Calculated properties

an isolated pair of neutral Ru and Pd atoms, lowest electronic state found; scalar-relativistic r²SCAN; HOMO eigenvalue at an interatomic distance of 1.4 Å -4.09 eV; HOMO eigenvalue at an interatomic distance of 1.5 Å -3.62 eV; HOMO eigenvalue at an interatomic distance of 1.6 Å -4.01 eV; HOMO eigenvalue at an interatomic distance of 1.8 Å -4.41 eV; HOMO eigenvalue at an interatomic distance of 2 Å -4.57 eV; HOMO eigenvalue at an interatomic distance of 2.2 Å -4.69 eV